Calculated properties

Task: estimate the LMBJ result for LaIn₂BiTe₂S₂ in P2/m, no. 10.
Answer: me* 0.14 m_e

Task: estimate the PET-OMat-S (machine-learned potential) result for SrYCuS₃ in Cmcm, no. 63.
Answer: Hill-averaged shear modulus GH 25.76 GPa, polycrystalline Young's modulus (Hill) 66.94 GPa, Poisson's ratio (Voigt–Reuss–Hill average) 0.299, vL (polycrystal) 4.598 km s⁻¹, speed of sound (shear waves, polycrystal) 2.461 km s⁻¹ and Debye temperature ΘD from the average sound velocity 292.6 K